Computed values

crystal & system & functional & remark & result \\
\hline
gaseous WF5(NEtMe) & name: (ethylmethylamido)pentafluorotungsten & ωB97M-V//ωB97X-D3(BJ) & - & contribution of nitrogen 2p atomic orbitals to the molecular orbital that loses an electron on vertical ionization 53 %; contribution of tungsten 5d atomic orbitals to the molecular orbital that loses an electron on vertical ionization 13 %; contribution of fluorine 2p atomic orbitals to the molecular orbital that loses an electron on vertical ionization 12 %; contribution of hydrogen 1s atomic orbitals to the molecular orbital that loses an electron on vertical ionization 10 %; contribution of carbon 2p atomic orbitals to the molecular orbital that loses an electron on vertical ionization 9 %; RMS radius of the orbital vacated by vertical ionization 1.7 Å \\
gaseous Ge(NMe2)2 & name: bis(dimethylamido)germanium & ωB97M-V//ωB97X-D3(BJ) & - & contribution of nitrogen 2p atomic orbitals to the molecular orbital that loses an electron on vertical ionization 70 %; contribution of hydrogen 1s atomic orbitals to the molecular orbital that loses an electron on vertical ionization 16 %; contribution of germanium 4s atomic orbitals to the molecular orbital that loses an electron on vertical ionization 4 %; RMS radius of the orbital vacated by vertical ionization 2.2 Å \\
gaseous InMe2(NEt2) & name: (diethylamido)dimethylindium & ωB97M-V//ωB97X-D3(BJ) & - & contribution of nitrogen 2p atomic orbitals to the molecular orbital that loses an electron on vertical ionization 72 %; contribution of carbon 2p atomic orbitals to the molecular orbital that loses an electron on vertical ionization 10 %; contribution of hydrogen 1s atomic orbitals to the molecular orbital that loses an electron on vertical ionization 8 %; contribution of indium 5p atomic orbitals to the molecular orbital that loses an electron on vertical ionization 6 %; RMS radius of the orbital vacated by vertical ionization 1.6 Å \\
gaseous ZnMe(Me-amd) & name: (N,N'-dimethylacetamidinato)(methyl)zinc & ωB97M-V//ωB97X-D3(BJ) & - & contribution of nitrogen 2p atomic orbitals to the molecular orbital that loses an electron on vertical ionization 87 %; contribution of hydrogen 1s atomic orbitals to the molecular orbital that loses an electron on vertical ionization 10 %; RMS radius of the orbital vacated by vertical ionization 1.8 Å \\
gaseous Sn(NH2)3 & name: triamidotin & ωB97M-V//ωB97X-D3(BJ) & - & contribution of nitrogen 2p atomic orbitals to the molecular orbital that loses an electron on vertical ionization 44 %; contribution of tin 5p atomic orbitals to the molecular orbital that loses an electron on vertical ionization 27 %; contribution of tin 5s atomic orbitals to the molecular orbital that loses an electron on vertical ionization 23 %; RMS radius of the orbital vacated by vertical ionization 2.0 Å \\
gaseous TiCl3(NC4H8) & name: trichloro(pyrrolidino)titanium & ωB97M-V//ωB97X-D3(BJ) & - & contribution of nitrogen 2p atomic orbitals to the molecular orbital that loses an electron on vertical ionization 56 %; contribution of hydrogen 1s atomic orbitals to the molecular orbital that loses an electron on vertical ionization 14 %; contribution of titanium 3d atomic orbitals to the molecular orbital that loses an electron on vertical ionization 12 %; contribution of chlorine 3p atomic orbitals to the molecular orbital that loses an electron on vertical ionization 10 %; contribution of carbon 2p atomic orbitals to the molecular orbital that loses an electron on vertical ionization 6 %; RMS radius of the orbital vacated by vertical ionization 1.8 Å \\
gaseous Ta(NtBu)Br3 & name: tribromo(tert-butylimido)tantalum & ωB97M-V//ωB97X-D3(BJ) & - & contribution of nitrogen 2p atomic orbitals to the molecular orbital that loses an electron on vertical ionization 47 %; contribution of bromine 4p atomic orbitals to the molecular orbital that loses an electron on vertical ionization 24 %; contribution of tantalum 5d atomic orbitals to the molecular orbital that loses an electron on vertical ionization 14 %; contribution of carbon 2p atomic orbitals to the molecular orbital that loses an electron on vertical ionization 12 %; RMS radius of the orbital vacated by vertical ionization 2.1 Å \\
gaseous Hf(MeCp)(NMe2)3 & name: tris(dimethylamido)(methylcyclopentadienyl)hafnium & ωB97M-V//ωB97X-D3(BJ) & - & contribution of nitrogen 2p atomic orbitals to the molecular orbital that loses an electron on vertical ionization 70 %; contribution of hydrogen 1s atomic orbitals to the molecular orbital that loses an electron on vertical ionization 16 %; contribution of carbon 2p atomic orbitals to the molecular orbital that loses an electron on vertical ionization 9 %; RMS radius of the orbital vacated by vertical ionization 2.1 Å \\
gaseous SiH3(NCO) & name: (isocyanato)silane & ωB97M-V//ωB97X-D3(BJ) & - & contribution of nitrogen 2p atomic orbitals to the molecular orbital that loses an electron on vertical ionization 47 %; contribution of oxygen 2p atomic orbitals to the molecular orbital that loses an electron on vertical ionization 29 %; contribution of hydrogen 1s atomic orbitals to the molecular orbital that loses an electron on vertical ionization 18 %; RMS radius of the orbital vacated by vertical ionization 1.9 Å \\
gaseous HfCl3(NCO) & name: trichloro(isocyanato)hafnium & ωB97M-V//ωB97X-D3(BJ) & - & contribution of nitrogen 2p atomic orbitals to the molecular orbital that loses an electron on vertical ionization 50 %; contribution of oxygen 2p atomic orbitals to the molecular orbital that loses an electron on vertical ionization 28 %; contribution of chlorine 3p atomic orbitals to the molecular orbital that loses an electron on vertical ionization 19 %; RMS radius of the orbital vacated by vertical ionization 2.1 Å \\
gaseous Ni(NMe2)2 & name: bis(dimethylamido)nickel & ωB97M-V//ωB97X-D3(BJ) & a ground state's spin is unsure; spin-contaminated & contribution of nitrogen 2p atomic orbitals to the molecular orbital that loses an electron on vertical ionization 70 %; contribution of hydrogen 1s atomic orbitals to the molecular orbital that loses an electron on vertical ionization 15 %; contribution of nickel 3d atomic orbitals to the molecular orbital that loses an electron on vertical ionization 12 %; RMS radius of the orbital vacated by vertical ionization 1.6 Å \\
gaseous YCl2(NCO) & name: dichloro(isocyanato)yttrium & ωB97M-V//ωB97X-D3(BJ) & - & contribution of nitrogen 2p atomic orbitals to the molecular orbital that loses an electron on vertical ionization 56 %; contribution of oxygen 2p atomic orbitals to the molecular orbital that loses an electron on vertical ionization 33 %; contribution of chlorine 3p atomic orbitals to the molecular orbital that loses an electron on vertical ionization 7 %; RMS radius of the orbital vacated by vertical ionization 1.9 Å \\
gaseous ScBr2(NH2) & name: amidodibromoscandium & ωB97M-V//ωB97X-D3(BJ) & - & contribution of nitrogen 2p atomic orbitals to the molecular orbital that loses an electron on vertical ionization 86 %; contribution of scandium 3d atomic orbitals to the molecular orbital that loses an electron on vertical ionization 11 %; RMS radius of the orbital vacated by vertical ionization 1.2 Å \\
gaseous HfCl2(NMe2)2 & name: dichlorobis(dimethylamido)hafnium & ωB97M-V//ωB97X-D3(BJ) & - & contribution of nitrogen 2p atomic orbitals to the molecular orbital that loses an electron on vertical ionization 65 %; contribution of hydrogen 1s atomic orbitals to the molecular orbital that loses an electron on vertical ionization 17 %; contribution of hafnium 5d atomic orbitals to the molecular orbital that loses an electron on vertical ionization 8 %; contribution of chlorine 3p atomic orbitals to the molecular orbital that loses an electron on vertical ionization 5 %; RMS radius of the orbital vacated by vertical ionization 1.7 Å \\
gaseous SiCl3(NiPr2) & name: trichloro(diisopropylamino)silane & ωB97M-V//ωB97X-D3(BJ) & - & contribution of nitrogen 2p atomic orbitals to the molecular orbital that loses an electron on vertical ionization 67 %; contribution of carbon 2p atomic orbitals to the molecular orbital that loses an electron on vertical ionization 16 %; contribution of chlorine 3p atomic orbitals to the molecular orbital that loses an electron on vertical ionization 7 %; RMS radius of the orbital vacated by vertical ionization 1.8 Å \\
gaseous SnCl3(NCO) & name: trichloro(isocyanato)tin & ωB97M-V//ωB97X-D3(BJ) & - & contribution of nitrogen 2p atomic orbitals to the molecular orbital that loses an electron on vertical ionization 56 %; contribution of oxygen 2p atomic orbitals to the molecular orbital that loses an electron on vertical ionization 33 %; contribution of chlorine 3p atomic orbitals to the molecular orbital that loses an electron on vertical ionization 7 %; RMS radius of the orbital vacated by vertical ionization 1.7 Å \\